Simulation summary

compound & case & theory & remark & thermodynamically stable charge state for all Fermi levels in the In$_{0.5}$Ga$_{0.5}$As gap [e] \\
\hline
As dangling bond with one As, one Ga and one In back-bond, its As atom replaced by S, near the interface of Al$_2$O$_3$ on As-terminated In$_{0.5}$Ga$_{0.5}$As(001) & 1.3 Å into the In0.5Ga0.5As from interface 2, the lower As-terminated (001) face of In0.5Ga0.5As against Al2O3 & HSE06 hybrid DFT & one site in one model; shallow levels aren't counted & 0.00 \\